Simulation summary

At the r²SCAN level, Ca$_3$La$_2$ (R$\bar{3}$m) (at 6 GPa) shows an a-axis lattice constant of 3.585 angstrom, a c of 44.43 angstrom, a density of 4.010 g/cm^3, a nearest-neighbor distance averaged over all atoms of 3.530 angstrom, a shortest Ca nearest-neighbour distance of 3.585 angstrom and a first-shell Ca bond distance (max.) of 3.659 angstrom.